Calculated properties

rev-vdW-DF2 run on (111)-oriented silicon with hydrogen surface termination outside the reaction site, band of the bend of SiH bonded to three Si (2 modes per cell) at the reacting site after the step SiH4(g) → SiH3* + H* (at two neighbouring top atoms (bare Si and bare Si)), 1.2 nm² cell (remark: not checked against measurements; the product may have lower forms) finished: infrared intensity (per cell, field normal to the surface) = 0.1 km/mol